ordered Hf₀.₅Zr₀.₅O₂ (Pc, #7), C_O–Hᵢ complex, polar orthorhombic polymorph, (001) planes occupied alternately by hafnium and zirconium, defect of net charge +1 at the oxygen position 2.04 to 2.16 Å from 2 Zr and 2.13 Å from 1 Hf / r2SCAN (remark: such values missed their lab check, which had only other elements) / initial-state Zr 3d binding-energy shift from the perfect crystal (one atom 2.3 Å from the defect's centre) -0.64 eV / initial-state Hf 4f binding-energy shift from the perfect crystal (one atom 2.4 Å from the defect's centre) -0.39 eV / initial-state Zr 3d binding-energy shift from the perfect crystal (one atom 2.8 Å from the defect's centre) 0.23 eV / initial-state Zr 3d binding-energy shift from the perfect crystal (one atom 2.9 Å from the defect's centre) 0.32 eV / initial-state Hf 4f binding-energy shift from the perfect crystal (one atom 3.0 Å from the defect's centre) 0.18 eV / initial-state Zr 3d binding-energy shift from the perfect crystal (one atom 3.1 Å from the defect's centre) 0.18 eV
baddeleyite (zirconium(IV) oxide), Ge_Zr–V_O complex, defect charge 0, O site with CN = 3, host d(O–Zr) = 2.05–2.16 Å / r2SCAN (remark: such values missed their lab check, which had only other elements) / initial-state Zr 3d binding-energy shift from the perfect crystal (one atom 2.6 Å from the defect's centre) 0.06 eV / initial-state Zr 3d binding-energy shift from the perfect crystal (one atom 3.1 Å from the defect's centre) 0.27 eV / initial-state Zr 3d binding-energy shift from the perfect crystal (one atom 3.9 Å from the defect's centre) -0.04 eV / initial-state Zr 3d binding-energy shift from the perfect crystal (one atom 4.3 Å from the defect's centre) -0.26 eV